Q: What does TASK give for interstitial C near the interface of SiO2 on 4H-SiC(1-100) (0.6 Å into the amorphous SiO2 from interface 2, bonded to 1 O + 1 Si at charge +2, bonded to 3 Si at charge -2) (remark: one site in one model; one charge is only metastable; the same calculation in HSE06 missed its lab check)?
A: The E_t − E_v (+2/+1), 4H-SiC is -0.62 eV.